Simulation summary

gas-phase dissociation CH2Ph⁺ → C7H6 (SMILES [CH]c1ccccc1) + H⁺, parent molecule: benzyl radical by ωB97M-V//ωB97X-D3(BJ) (remark: not checked against measurements; a ground state's spin is unsure) -> dissociation energy at 0 K 11.00 eV